Relaxed structures from a DFT study of these cases:
- an N vacancy with added 2 H near the interface of Si3N4 on the polar faces of GaN
- an N vacancy near the interface of Si3N4 on the polar faces of GaN

They can include metastable forms and reference structures, such as a clean host or a free molecule. Learned potentials proposed many of the starting structures, and made any amorphous part.

A periodic cell (Ga75H23N145Si50, charge +3), relaxed in r2SCAN:
293
Lattice="11.4786 0 0 -0.4415 11.4701 0 -0.2932 -0.2245 23.9293" pbc="T T T"
H 7.213 10.374 0.004
N 10.097 1.22 0.371
N 0.081 6.586 0.532
N 6.687 2.056 0.635
N 0.821 3.461 0.639
N 9.199 4.414 0.655
N 10.567 9.653 0.75
N 1.725 0.457 0.794
N 6.234 5.063 0.832
N 3.122 5.772 0.803
N 2.185 8.835 0.816
N 4.285 11.037 0.812
N 4.07 2.69 0.93
N 8.351 7.415 0.916
N 5.288 8.097 0.897
N 7.395 10.463 0.992
Ga 8.67 2.532 1.143
Ga 0.325 1.714 1.332
Ga 2.676 4.037 1.292
Ga 10.185 7.838 1.342
Ga 9.222 10.96 1.308
Ga 11.024 4.818 1.353
Ga 4.788 6.296 1.431
Ga 1.827 6.986 1.362
Ga 0.858 10.114 1.396
Ga 6.478 0.272 1.473
Ga 3.474 0.938 1.507
Ga 7.94 5.636 1.505
Ga 3.923 9.296 1.538
Ga 7.016 8.646 1.557
Ga 5.743 3.406 1.732
N 8.745 2.489 3.154
N 0.361 1.719 3.264
N 2.595 3.982 3.294
N 10.999 4.795 3.269
N 1.718 7.077 3.328
N 10.144 7.848 3.291
N 0.838 10.14 3.319
N 9.226 10.93 3.269
N 6.53 0.229 3.389
N 3.463 0.943 3.412
N 7.917 5.572 3.403
N 4.837 6.319 3.389
N 3.919 9.36 3.434
N 7.018 8.623 3.454
N 5.7 3.298 3.562
Ga 1.679 0.446 4.021
Ga 10.081 1.234 3.951
Ga 7.039 1.984 4.049
Ga 0.844 3.501 3.959
Ga 9.234 4.255 3.952
Ga 3.042 5.779 3.969
Ga -0.029 6.577 3.995
Ga 8.387 7.363 4.035
Ga 2.132 8.846 4.033
Ga 10.546 9.647 3.973
Ga 7.462 10.431 4.014
Ga 3.881 2.744 4.062
Ga 6.15 5.106 4.115
Ga 5.247 8.086 4.082
Ga 4.343 11.152 4.085
N 10.099 1.229 5.907
N 0.829 3.5 5.909
N 9.23 4.259 5.897
N 3.035 5.792 5.928
N -0.055 6.57 5.933
N 10.544 9.65 5.916
N 7.46 10.418 5.949
N 1.692 0.454 5.958
N 7.026 1.979 5.97
N 3.906 2.741 5.987
N 6.137 5.053 6.017
N 8.362 7.352 5.958
N 5.238 8.097 5.999
N 2.132 8.872 5.963
N 4.351 11.163 6.005
Ga 6.568 0.198 6.634
Ga 3.452 0.966 6.645
Ga 0.383 1.734 6.621
Ga 8.786 2.492 6.606
Ga 5.682 3.249 6.616
Ga 2.581 4.023 6.616
Ga 10.996 4.777 6.577
Ga 7.92 5.557 6.583
Ga 4.784 6.307 6.63
Ga 1.721 7.073 6.591
Ga 10.125 7.876 6.602
Ga 7.017 8.624 6.594
Ga 3.899 9.368 6.626
Ga 0.816 10.146 6.638
Ga 9.227 10.914 6.604
N 8.773 2.493 8.543
N 11.004 4.784 8.524
N 7.901 5.562 8.507
N 1.726 7.083 8.527
N 10.123 7.903 8.543
N 7.006 8.624 8.525
N 6.554 0.188 8.575
N 3.452 0.966 8.585
N 0.395 1.725 8.586
N 5.674 3.234 8.554
N 2.582 4.015 8.561
N 4.791 6.288 8.562
N 3.897 9.355 8.554
N 0.826 10.149 8.595
N 9.225 10.909 8.557
Ga 9.222 4.297 9.138
Ga -0.045 6.595 9.14
Ga 8.349 7.354 9.13
Ga 10.097 1.222 9.206
Ga 7.002 1.975 9.202
Ga 3.904 2.751 9.232
Ga 0.839 3.51 9.249
Ga 6.141 5.018 9.163
Ga 3.016 5.797 9.214
Ga 5.242 8.083 9.154
Ga 2.14 8.853 9.23
Ga 7.456 10.393 9.198
Ga 4.322 11.137 9.191
Ga 1.713 0.443 9.295
Ga 10.553 9.678 9.288
N 8.352 7.375 11.041
N 10.074 1.236 11.143
N 9.207 4.333 11.056
N 6.149 4.982 11.109
N -0.054 6.629 11.058
N 5.249 8.044 11.085
N 4.28 11.089 11.122
N 6.999 1.952 11.166
N 3.902 2.756 11.186
N 0.832 3.521 11.242
N 3.007 5.794 11.156
N 2.148 8.828 11.184
N 7.439 10.387 11.158
N 1.729 0.43 11.282
N 10.561 9.739 11.317
Ga 6.485 0.143 11.719
Ga 8.78 2.558 11.703
Ga 10.966 4.862 11.656
Ga 7.878 5.618 11.714
Ga 4.802 6.245 11.706
Ga 10.098 7.894 11.735
Ga 7.002 8.583 11.71
Ga 5.68 3.218 11.783
Ga 1.679 7.046 11.821
Ga 3.934 9.276 11.759
Ga 3.506 0.964 11.865
Ga 0.356 1.709 11.865
Ga 2.604 4.047 11.937
Ga 9.132 10.993 11.872
Ga 0.932 10.101 12.01
H 0.219 1.519 13.406
N 6.093 -0.055 13.547
H 3.856 1.141 13.47
N 8.94 2.939 13.558
N 10.796 5.187 13.59
N 8.081 5.766 13.632
N 5.006 6.087 13.604
N 9.998 7.812 13.636
N 6.977 8.273 13.603
N 1.403 7.12 13.748
N 2.949 4.244 13.824
N 4.053 8.667 13.754
N 9.013 -0.021 13.937
N 5.575 3.124 13.871
H -0.009 4.527 14.002
N 1.574 9.819 13.969
H 6.546 3.362 14.108
Si 9.146 4.562 14.079
Si 8.397 7.407 14.142
H 4.267 9.607 14.124
Si 5.487 7.594 14.193
Si -0.217 6.824 14.258
Si 4.559 4.633 14.355
Si 5.554 1.291 14.538
H 0.439 2.659 14.454
Si 2.381 8.332 14.485
H 9.314 10.953 14.48
Si 6.947 11.148 14.621
Si 8.807 1.695 14.705
N 0.549 3.378 15.177
N 7.225 1.348 15.273
Si 2.177 3.87 15.288
Si 0.904 10.601 15.26
N 1.526 0.808 15.565
N 10.674 10.64 15.674
N 9.201 4.327 15.754
N 4.638 0.422 15.917
N 10.069 1.821 15.916
N 3.36 2.71 15.904
N 5.675 7.624 15.911
N 8.461 7.84 15.856
N 6.582 10.152 15.944
N -0.382 6.765 16.019
N 4.716 4.811 16.097
Si 10.597 3.441 16.165
N 2.788 8.032 16.189
Si -0.118 0.8 16.268
Si 3.033 1.144 16.33
H 9.046 5.129 16.349
Si 7.023 8.558 16.434
N 1.961 5.202 16.453
Si 9.804 7.572 16.877
Si 4.361 7.907 16.907
N 1.291 10.038 16.914
Si 5.25 10.833 16.91
H 6.408 1.982 17.042
Si 4.574 3.318 16.973
Si 0.505 5.741 17.15
Si 3.469 5.355 17.224
Si -0.363 10.193 17.29
N 11.05 4.164 17.638
Si 2.508 9.167 17.607
N 4.244 9.553 17.567
N 5.721 2.334 17.721
H 6.758 6.085 17.84
N 10.313 8.897 17.924
N -0.159 0.319 18.008
N 2.683 1.29 18.036
N 9.38 6.426 18.079
N 4.058 6.674 18.119
N 6.815 0.083 18.187
N 3.57 3.963 18.245
N 7.056 8.723 18.157
H 2.066 0.58 18.408
H 8.789 2.118 18.385
N 0.596 6.722 18.607
Si 7.89 6.033 18.774
Si 7.332 10.315 18.859
Si 2.783 2.694 18.986
Si 9.922 3.906 19.014
Si 5.925 1.253 19.145
N 9.549 2.194 19.066
H 0.534 3.057 19.078
N 8.264 4.443 19.292
Si 10.261 0.657 19.351
Si 10.542 6.5 19.356
N 2.088 8.879 19.365
N 8.932 10.626 19.452
Si 10.093 9.281 19.608
Si 6.458 8.109 19.721
N 1.223 3.026 19.849
Si 4.25 6.275 19.834
Si 1.592 7.294 19.936
N 4.891 0.025 20.008
N 10.866 4.946 20.058
N 5.374 4.92 20.258
N 2.532 5.855 20.268
N 7.488 6.871 20.259
N 9.91 7.764 20.311
N 4.852 7.911 20.291
N 6.574 9.752 20.306
N 6.334 2.484 20.374
Si 7.059 4.073 20.423
N 3.595 2.446 20.45
Si 1.093 4.744 20.565
N -0.054 9.909 20.569
Si 1.679 10.092 20.635
N 2.079 0.383 20.836
Si 4.737 9.725 20.793
Si 4.88 3.389 20.874
Si 3.742 0.828 20.975
N 10.825 0.908 21.061
H -0.46 10.694 21.088
Si 0.915 1.623 21.157
Si 8.707 7.382 21.462
H 0.119 8.169 21.53
N 0.715 7.341 21.571
N 3.104 9.878 21.713
H 7.426 0.881 21.904
Si 7.219 10.05 21.903
N 8.238 0.281 22.077
N 7.415 4.382 22.137
N 0.78 4.736 22.268
N 8.231 8.765 22.31
Si 9.654 1.256 22.416
N 9.974 3.023 22.436
N 9.589 6.047 22.367
N 5.514 10.011 22.422
N 4.289 0.877 22.598
N 4.875 3.568 22.576
H 5.54 6.194 22.627
Si -0.123 6.197 22.653
Si 0.244 3.219 22.834
Si 8.976 4.442 22.805
Si 5.944 4.828 22.999
Si 4.078 10.697 22.995
Si 4.85 2.161 23.512
H 1.522 0.237 23.706
H 1.969 8.594 23.725
H 10.185 9.395 23.658
H 7.996 7.332 23.833
H 5.018 7.934 23.806

A periodic cell (Ga75H23N145Si50, charge +3), relaxed in r2SCAN:
293
Lattice="11.4786 0 0 -0.4415 11.4701 0 -0.2932 -0.2245 23.9293" pbc="T T T"
N 10.101 1.214 0.378
N 0.075 6.587 0.541
N 6.679 2.039 0.604
N 0.813 3.462 0.67
N 9.2 4.414 0.661
N 1.716 0.449 0.801
N 6.224 5.05 0.808
N 3.119 5.764 0.806
N 2.176 8.828 0.816
N 10.56 9.648 0.752
N 4.265 11.033 0.787
N 4.064 2.668 0.894
N 8.344 7.407 0.912
N 5.283 8.092 0.89
N 7.392 10.455 0.985
Ga 8.705 2.53 1.138
Ga 0.316 1.714 1.347
Ga 2.661 4.034 1.295
Ga 10.181 7.829 1.34
Ga 9.221 10.956 1.311
Ga 11.023 4.826 1.362
Ga 4.783 6.288 1.427
Ga 1.818 6.976 1.364
Ga 0.847 10.1 1.407
Ga 6.474 0.254 1.459
Ga 3.463 0.927 1.536
Ga 7.932 5.628 1.497
Ga 3.911 9.282 1.536
Ga 7.014 8.638 1.555
Ga 5.737 3.408 1.732
N 8.739 2.484 3.147
N 0.357 1.713 3.276
N 2.595 3.973 3.293
N 10.994 4.793 3.279
N 1.715 7.071 3.33
N 10.138 7.843 3.291
N 0.833 10.134 3.325
N 9.22 10.926 3.27
N 6.521 0.224 3.372
N 3.456 0.937 3.421
N 7.908 5.567 3.396
N 4.834 6.313 3.384
N 7.012 8.619 3.449
N 3.915 9.357 3.428
N 5.694 3.29 3.553
Ga 1.668 0.439 4.033
Ga 10.075 1.229 3.957
Ga 7.036 1.976 4.045
Ga 0.838 3.499 3.965
Ga 9.228 4.254 3.953
Ga 3.039 5.775 3.97
Ga -0.035 6.575 4
Ga 8.382 7.357 4.033
Ga 2.128 8.839 4.037
Ga 10.538 9.64 3.977
Ga 7.457 10.426 4.013
Ga 3.875 2.742 4.071
Ga 6.146 5.103 4.116
Ga 5.244 8.08 4.081
Ga 4.342 11.144 4.088
N 10.094 1.227 5.908
N 0.826 3.497 5.911
N 9.224 4.256 5.896
N 3.031 5.787 5.926
N -0.059 6.568 5.935
N 10.538 9.647 5.917
N 7.453 10.416 5.945
N 1.688 0.451 5.963
N 7.021 1.975 5.964
N 3.903 2.737 5.989
N 6.132 5.047 6.013
N 8.356 7.348 5.956
N 5.233 8.093 5.996
N 2.129 8.869 5.963
N 4.348 11.159 6.003
Ga 6.565 0.196 6.637
Ga 0.378 1.732 6.627
Ga 8.78 2.49 6.608
Ga 5.679 3.245 6.62
Ga 2.577 4.02 6.622
Ga 10.992 4.774 6.579
Ga 7.915 5.554 6.585
Ga 4.78 6.303 6.632
Ga 1.718 7.069 6.594
Ga 10.119 7.873 6.605
Ga 7.012 8.622 6.595
Ga 3.896 9.364 6.63
Ga 0.81 10.14 6.643
Ga 9.221 10.911 6.607
Ga 3.448 0.961 6.651
N 8.767 2.492 8.541
N 11 4.781 8.523
N 7.896 5.561 8.506
N 1.723 7.081 8.526
N 10.119 7.901 8.542
N 7.002 8.624 8.524
N 6.55 0.188 8.575
N 3.449 0.963 8.585
N 0.39 1.724 8.586
N 5.671 3.232 8.553
N 2.579 4.013 8.562
N 4.788 6.286 8.56
N 3.894 9.353 8.554
N 0.821 10.145 8.594
N 9.219 10.908 8.557
Ga 9.218 4.296 9.141
Ga -0.049 6.593 9.141
Ga 8.344 7.353 9.131
Ga 10.092 1.221 9.209
Ga 6.998 1.975 9.208
Ga 3.901 2.748 9.237
Ga 6.137 5.015 9.169
Ga 3.014 5.795 9.218
Ga 5.238 8.08 9.158
Ga 2.136 8.851 9.232
Ga 7.451 10.392 9.204
Ga 4.319 11.135 9.198
Ga 1.709 0.44 9.297
Ga 0.835 3.509 9.253
Ga 10.549 9.677 9.292
N 8.347 7.376 11.039
N 10.068 1.237 11.142
N 9.204 4.334 11.056
N 6.146 4.981 11.112
N -0.057 6.629 11.056
N 5.246 8.042 11.086
N 4.277 11.089 11.126
N 6.996 1.954 11.167
N 3.9 2.753 11.185
N 0.83 3.52 11.243
N 3.005 5.794 11.156
N 2.146 8.827 11.181
N 7.432 10.39 11.163
N 1.723 0.427 11.274
N 10.556 9.74 11.315
Ga 6.478 0.148 11.729
Ga 8.777 2.559 11.707
Ga 10.964 4.863 11.66
Ga 7.875 5.619 11.717
Ga 4.799 6.244 11.713
Ga 10.095 7.894 11.734
Ga 6.999 8.583 11.712
Ga 5.674 3.216 11.789
Ga 1.677 7.046 11.822
Ga 3.931 9.276 11.761
Ga 3.496 0.962 11.876
Ga 0.353 1.706 11.865
Ga 2.604 4.045 11.939
Ga 9.128 10.995 11.878
Ga 0.93 10.1 12.011
H 0.215 1.505 13.403
H 3.8 1.13 13.466
N 6.09 -0.028 13.56
N 8.938 2.945 13.558
N 10.793 5.195 13.589
N 8.079 5.771 13.631
N 5.008 6.088 13.61
N 9.996 7.818 13.632
N 6.976 8.278 13.602
N 1.403 7.126 13.744
N 2.955 4.246 13.819
N 4.056 8.671 13.751
N 9.012 -0.012 13.94
N 5.576 3.126 13.879
H -0.012 4.534 14.006
N 1.576 9.822 13.961
H 6.549 3.367 14.108
Si 9.146 4.568 14.082
Si 8.397 7.413 14.142
H 4.268 9.611 14.123
Si 5.488 7.598 14.196
Si -0.217 6.833 14.259
H 0.442 2.658 14.446
Si 4.559 4.636 14.365
Si 2.382 8.336 14.483
H 9.314 10.961 14.483
Si 5.571 1.312 14.569
Si 6.949 11.162 14.627
Si 8.815 1.707 14.715
N 0.549 3.387 15.159
N 7.235 1.36 15.292
Si 2.174 3.882 15.28
Si 0.905 10.606 15.251
N 1.526 0.81 15.557
N 10.674 10.644 15.662
N 9.199 4.328 15.753
N 4.64 0.441 15.932
N 10.079 1.832 15.918
N 3.357 2.719 15.902
N 5.679 7.632 15.912
N 8.463 7.846 15.854
N 6.582 10.159 15.944
N -0.381 6.783 16.014
N 4.71 4.817 16.107
Si 10.608 3.456 16.166
N 2.798 8.044 16.184
Si -0.115 0.803 16.264
Si 3.02 1.158 16.343
H 9.046 5.127 16.353
N 1.958 5.237 16.411
Si 7.027 8.564 16.431
Si 9.807 7.579 16.876
Si 4.366 7.917 16.909
N 1.288 10.031 16.9
Si 5.25 10.841 16.911
Si 4.538 3.335 17
H 6.391 2.027 17.065
Si 0.507 5.751 17.144
Si 3.447 5.377 17.213
Si -0.364 10.19 17.276
N 11.076 4.204 17.611
Si 2.505 9.171 17.606
N 4.246 9.562 17.573
N 5.693 2.352 17.747
H 6.789 6.061 17.853
N 10.307 8.906 17.921
N -0.145 0.308 17.998
N 2.618 1.302 18.036
N 9.399 6.441 18.083
N 4.055 6.686 18.116
N 6.824 0.093 18.186
N 3.506 3.991 18.24
N 7.065 8.731 18.154
H 1.867 0.675 18.31
H 8.78 2.155 18.447
N 0.617 6.746 18.595
Si 7.929 6.008 18.781
Si 7.346 10.323 18.854
Si 2.678 2.729 18.987
Si 10.045 3.886 19.02
Si 5.943 1.267 19.142
N 9.593 2.2 19.062
Si 10.291 0.667 19.345
N 8.343 4.433 19.307
Si 10.57 6.509 19.356
N 2.098 8.882 19.369
N 8.942 10.641 19.452
Si 10.098 9.289 19.604
Si 6.487 8.1 19.713
Si 4.256 6.258 19.824
Si 1.608 7.28 19.943
N 4.947 -0.03 20.024
N 1.289 3.023 20.014
N 10.911 4.97 20.067
N 5.418 4.901 20.224
N 3.76 2.374 20.271
N 2.555 5.855 20.287
N 7.51 6.864 20.259
N 9.926 7.773 20.315
N 4.879 7.903 20.291
N 6.599 9.744 20.307
N 6.43 2.454 20.393
Si 7.133 4.057 20.419
Si 1.116 4.67 20.584
N -0.056 9.922 20.571
Si 1.667 10.083 20.627
N 2.084 0.386 20.842
Si 3.738 0.799 20.819
Si 4.946 3.364 20.812
Si 4.762 9.703 20.773
N 10.849 0.91 21.065
Si 0.924 1.689 21.125
H -0.452 10.728 21.07
Si 8.723 7.383 21.46
H 0.13 8.175 21.542
N 0.727 7.349 21.584
N 3.099 9.844 21.715
H 7.488 0.894 21.778
Si 7.249 10.061 21.893
N 8.259 0.286 22.076
N 7.426 4.386 22.142
N 0.778 4.737 22.298
N 8.233 8.762 22.32
Si 9.681 1.257 22.399
N 9.595 6.051 22.374
N 5.523 10.063 22.408
N 9.974 3.022 22.451
N 4.893 3.535 22.527
N 4.138 0.884 22.595
Si -0.114 6.194 22.648
H 5.503 6.177 22.602
Si 8.988 4.446 22.808
H 3.182 1.017 22.941
Si 0.25 3.215 22.856
Si 5.944 4.822 22.967
Si 4.055 10.612 22.984
Si 4.909 2.186 23.524
H 1.431 0.204 23.709
H 1.946 8.576 23.724
H 10.18 9.389 23.66
H 7.996 7.328 23.829
H 5.013 7.913 23.799
H 6.935 10.129 23.924

A periodic cell (Ga75H23N145Si50, charge +1), relaxed in r2SCAN:
293
Lattice="11.4786 0 0 -0.4415 11.4701 0 -0.2932 -0.2245 23.9293" pbc="T T T"
H 7.328 10.358 0.026
N 10.177 1.243 0.391
N 0.081 6.57 0.496
N 9.232 4.366 0.642
N 0.939 3.46 0.706
N 1.767 0.46 0.759
N 7.042 1.965 0.79
N 6.188 5.028 0.786
N 3.097 5.753 0.789
N 2.212 8.846 0.812
N 10.593 9.636 0.755
N 4.328 11.1 0.813
N 8.362 7.361 0.914
N 5.301 8.089 0.903
N 4.006 2.729 0.978
N 7.457 10.41 1.022
Ga 0.441 1.655 1.309
Ga 8.778 2.477 1.254
Ga 11.06 4.767 1.286
Ga 1.83 7.018 1.347
Ga 10.188 7.831 1.334
Ga 0.903 10.203 1.345
Ga 9.273 10.968 1.313
Ga 4.786 6.278 1.426
Ga 6.564 0.281 1.459
Ga 3.434 0.92 1.49
Ga 5.821 3.205 1.474
Ga 2.689 4.074 1.528
Ga 7.921 5.571 1.462
Ga 3.957 9.342 1.505
Ga 7.043 8.615 1.554
N 11.035 4.795 3.236
N 0.399 1.73 3.293
N 8.845 2.495 3.26
N 1.742 7.081 3.32
N 10.162 7.839 3.286
N 0.863 10.134 3.32
N 9.267 10.933 3.284
N 6.572 0.2 3.407
N 3.509 0.951 3.426
N 5.729 3.272 3.414
N 2.624 4.011 3.438
N 7.935 5.55 3.372
N 4.847 6.316 3.383
N 3.947 9.364 3.417
N 7.045 8.609 3.456
Ga 1.719 0.451 3.993
Ga 10.141 1.231 3.984
Ga 7.069 1.991 3.987
Ga 3.964 2.735 4.045
Ga 0.846 3.494 3.983
Ga 9.276 4.261 3.953
Ga 6.158 5.045 4.035
Ga 3.066 5.816 4.013
Ga -0.007 6.569 3.97
Ga 8.402 7.338 4.01
Ga 2.155 8.863 4.007
Ga 10.583 9.643 3.957
Ga 7.497 10.426 4.005
Ga 5.27 8.086 4.059
Ga 4.383 11.156 4.067
N 10.129 1.22 5.944
N 7.046 1.984 5.945
N 0.841 3.504 5.936
N 9.256 4.273 5.908
N -0.033 6.57 5.923
N 8.379 7.345 5.946
N 10.564 9.645 5.916
N 1.717 0.457 5.957
N 3.939 2.744 5.986
N 6.151 5.041 5.968
N 3.054 5.809 5.958
N 5.258 8.096 5.988
N 2.155 8.874 5.954
N 7.487 10.413 5.953
N 4.375 11.159 6.004
Ga 6.593 0.205 6.607
Ga 3.477 0.966 6.625
Ga 0.41 1.73 6.625
Ga 8.803 2.493 6.584
Ga 5.711 3.248 6.599
Ga 2.606 4.021 6.601
Ga 11.014 4.785 6.582
Ga 7.926 5.553 6.558
Ga 4.818 6.304 6.61
Ga 1.734 7.086 6.589
Ga 10.14 7.872 6.584
Ga 7.037 8.624 6.575
Ga 3.921 9.369 6.61
Ga 0.838 10.15 6.618
Ga 9.25 10.908 6.603
N 8.782 2.498 8.535
N 5.689 3.239 8.546
N 11.013 4.792 8.533
N 7.904 5.566 8.494
N 1.731 7.091 8.528
N 10.13 7.905 8.535
N 7.015 8.628 8.516
N 3.908 9.357 8.548
N 6.568 0.194 8.563
N 3.465 0.969 8.577
N 0.409 1.729 8.595
N 2.595 4.02 8.556
N 4.807 6.29 8.551
N 0.836 10.152 8.587
N 9.235 10.909 8.563
Ga 9.226 4.302 9.127
Ga -0.039 6.602 9.137
Ga 8.355 7.356 9.115
Ga 5.252 8.085 9.142
Ga 10.105 1.227 9.196
Ga 7.013 1.979 9.19
Ga 3.917 2.754 9.216
Ga 0.85 3.516 9.241
Ga 6.15 5.02 9.157
Ga 3.028 5.803 9.197
Ga 2.149 8.86 9.221
Ga 7.463 10.397 9.187
Ga 4.336 11.142 9.174
Ga 1.726 0.445 9.284
Ga 10.564 9.679 9.278
N 8.349 7.383 11.032
N 10.071 1.244 11.137
N 9.205 4.342 11.05
N 6.149 4.989 11.107
N 3.008 5.804 11.143
N -0.058 6.639 11.056
N 5.249 8.049 11.078
N 4.283 11.096 11.11
N 7 1.96 11.159
N 3.904 2.762 11.173
N 0.832 3.53 11.237
N 2.147 8.836 11.178
N 7.435 10.395 11.156
N 1.728 0.434 11.269
N 10.56 9.746 11.313
Ga 6.481 0.154 11.719
Ga 8.779 2.566 11.697
Ga 10.965 4.871 11.652
Ga 7.877 5.628 11.709
Ga 4.801 6.251 11.702
Ga 10.092 7.903 11.731
Ga 7 8.59 11.704
Ga 3.933 9.285 11.747
Ga 5.677 3.223 11.777
Ga 1.677 7.054 11.814
Ga 3.502 0.97 11.857
Ga 0.358 1.715 11.853
Ga 2.606 4.054 11.92
Ga 9.129 11.002 11.864
Ga 0.93 10.109 12.006
H 0.214 1.52 13.391
N 6.079 -0.026 13.547
H 3.806 1.139 13.452
N 8.928 2.953 13.552
N 10.78 5.206 13.584
N 8.069 5.782 13.629
N 4.997 6.098 13.603
N 9.979 7.829 13.632
N 6.964 8.286 13.597
N 1.386 7.133 13.737
N 4.038 8.681 13.742
N 2.936 4.264 13.801
N 8.996 -0.005 13.938
N 5.561 3.135 13.866
H -0.027 4.543 14.003
N 1.545 9.824 13.964
H 6.53 3.375 14.106
Si 9.134 4.576 14.075
Si 8.381 7.423 14.148
H 4.25 9.62 14.119
Si 5.472 7.609 14.19
Si -0.234 6.844 14.256
H 0.421 2.654 14.446
Si 4.541 4.643 14.355
Si 2.362 8.345 14.478
H 9.294 10.968 14.485
Si 5.549 1.314 14.556
Si 6.931 11.171 14.627
Si 8.796 1.713 14.708
N 0.527 3.393 15.148
N 7.215 1.371 15.276
Si 2.151 3.893 15.261
Si 0.86 10.593 15.258
N 1.481 0.8 15.531
N 9.186 4.334 15.746
N 10.632 10.633 15.682
N 4.616 0.445 15.908
N 10.062 1.835 15.906
N 3.325 2.72 15.863
N 5.655 7.65 15.904
N 8.438 7.856 15.863
N 6.561 10.179 15.949
N -0.406 6.798 16.012
N 4.681 4.814 16.095
Si 10.589 3.455 16.161
N 2.766 8.055 16.173
Si -0.148 0.796 16.277
Si 2.986 1.158 16.299
H 9.032 5.132 16.347
N 1.928 5.254 16.386
Si 7 8.584 16.442
Si 9.782 7.584 16.892
Si 4.334 7.931 16.895
N 1.248 10.028 16.907
Si 5.227 10.865 16.928
Si 4.498 3.326 16.986
H 6.37 2.038 17.101
Si 0.482 5.76 17.134
Si 3.418 5.377 17.198
Si -0.403 10.191 17.303
N 11.058 4.212 17.605
Si 2.475 9.178 17.614
N 4.21 9.574 17.554
N 5.641 2.351 17.75
H 6.796 6.029 17.782
N -0.196 0.31 18.009
N 2.582 1.304 17.97
N 10.277 8.901 17.952
N 9.385 6.423 18.085
N 4.023 6.692 18.089
N 6.77 0.112 18.212
N 3.441 3.981 18.203
N 7.018 8.749 18.157
H 1.964 0.596 18.341
N 0.579 6.726 18.6
H 8.598 2.196 18.826
Si 7.894 6 18.758
Si 7.288 10.339 18.889
Si 2.656 2.692 18.96
Si 10.015 3.897 18.994
N 9.584 2.219 19.069
Si 5.844 1.281 19.194
N 8.326 4.448 19.345
Si 10.255 0.661 19.374
Si 10.538 6.5 19.378
N 2.04 8.883 19.366
N 8.898 10.641 19.475
Si 10.051 9.28 19.645
Si 6.422 8.112 19.716
Si 4.242 6.276 19.8
Si 1.575 7.284 19.934
N 4.876 -0.031 20.017
N 1.27 3.004 19.991
N 5.373 4.917 20.143
N 10.91 4.942 20.099
N 3.768 2.333 20.191
N 2.533 5.856 20.246
N 7.448 6.855 20.21
N 9.867 7.747 20.332
N 4.816 7.911 20.284
N 6.549 9.734 20.325
N 6.382 2.509 20.391
Si 7.051 4.11 20.432
Si 1.136 4.654 20.484
N -0.106 9.882 20.629
Si 1.628 10.116 20.634
N 2.01 0.395 20.673
Si 4.883 3.388 20.787
Si 4.689 9.744 20.819
Si 3.674 0.785 20.891
N 10.791 0.905 21.096
Si 0.874 1.646 21.126
H -0.496 10.683 21.142
H 9.682 2.995 21.231
Si 8.639 7.326 21.45
N 0.678 7.293 21.572
H 0.129 8.156 21.568
N 3.051 9.921 21.708
Si 7.154 10.003 21.938
N 8.247 0.155 22.195
N 9.529 2.924 22.233
N 7.252 4.512 22.151
N 1 4.753 22.299
N 9.539 5.962 22.338
N 8.112 8.66 22.325
N 5.439 10.094 22.425
H 7.441 0.725 22.477
Si 9.63 1.187 22.484
N 4.603 3.699 22.451
N 4.033 0.991 22.557
Si -0.205 6.166 22.639
H 5.324 6.23 22.639
H 1.86 5.205 22.676
Si 8.819 4.397 22.824
Si 1.256 3.038 22.989
Si 5.76 4.858 22.972
Si 4.007 10.848 22.997
Si 3.592 2.531 23.191
H 1.997 8.63 23.721
H 10.23 9.403 23.664
H 7.994 7.314 23.835
H 5.039 7.928 23.813
